HISS run on a regular C-C bond with added 2 H near the interface of SiO2 on the polar faces of 4H-SiC (model 4), 1.1 Å into the 4H-SiC from interface 1, the Si face, (0001), of 4H-SiC against SiO2 (remark: one site in one model; one charge is only metastable; the passivant doesn't stay bonded at the defect; the defect moves or rebonds away from this site; the same calculation in HSE06 missed its lab check) finished: (+4/+2) charge transition level above the VBM of 4H-SiC = -0.73 eV, (+3/+2) charge transition level above the VBM of 4H-SiC = -1.87 eV